Q: What does hybrid DFT (HSE06) give for N substituting for O (site 8 of 8) in MgZn7O8 in P3m1 (4.17% N) (remark: doubtful: a missing or small moment may come from starting with too little spin, or none)?
A: The calculated width of the largest electronic gap close to EF is 2.161 eV, the calculated gap between the highest occupied and lowest unoccupied levels is 0.000 eV, the net μ_spin per cell is 0.000 μ_B and the maximum local spin moment is 0.000 μ_B.

Q: What does DFT (LDA) give for a slab model of the (001) surface of Cr (approx. thickness 10 Å, Co instead of the outermost Cr)?
A: The calculated electronic band gap is 0.00 eV.

Q: What does PET-OMAD-S (machine-learned potential) give for SnGeSi4 in Cm?
A: The ΔHf is 0.06 eV per atom.

Q: What does DFT (r2SCAN) give for the (110) surface of AlN in Fm-3m (22.9 Å film)?
A: The conduction band minimum below the vacuum level is 3.11 eV.
As measured, AlN (P63mc) has an electron affinity of 1.9 eV.

Q: What does DFT-PBEsol give for a neutral vacancy on the nitrogen sublattice in GeSi2N4 in I-42d (supercell size: 28 atoms)?
A: The calculated width of the largest electronic gap close to EF is 1.028 eV and the calculated gap between the highest occupied and lowest unoccupied levels is 0.000 eV.

Task: estimate the rev-vdW-DF2 result for arsenic on the silicon site (next to 2 Al, 2 Si and 8 Ti) in Ti4AlSi3 (titanium aluminum silicide) in I4/mmm (1 of 12 replaced) (remark: doubtful: it includes the strain energy of another functional's geometry).
Answer: ΔE_sub 0.35 eV

Q: What does DFT (r2SCAN) give for a (110) slab of rutile GeO2 in P42/mnm (film thickness 15.7 Å)?
A: The VBM depth below vacuum is 8.15 eV.

Q: What does optB88-vdW give for a nanosheet of BiSbTe3 in P2/m (1L)?
A: The conduction band minimum below the vacuum level is 4.47 eV.

Q: What does HSEsol give for In3AlGa2P2As4 in C222 (remark: doubtful: it includes the strain energy of another functional's geometry)?
A: The ΔE_mix vs. P2 In3Ga3P2As4 and P2 In3Al3P2As4 is 2.615 meV atom⁻¹.

Task: estimate the PBE+D3(BJ) result for a nanosheet of NaBiAsBr in R3m (3L).
Answer: average distance from each atom to its closest neighbor 2.777 Å, thickness excluding van der Waals radii 20.07 Å and mean layer spacing 7.598 Å

Q: What does revPBE+D3(BJ) give for the (11-20) surface of CdHgSSe in R3m (8.5 Å film)?
A: The conduction band minimum below the vacuum level is 4.50 eV.

Task: estimate the DFT-PBE result for the (11-20) surface of MgSnN2 in R3m (6.7 Å film) (remark: doubtful: it includes the strain energy of another functional's geometry).
Answer: specific surface energy 1.41 J m-2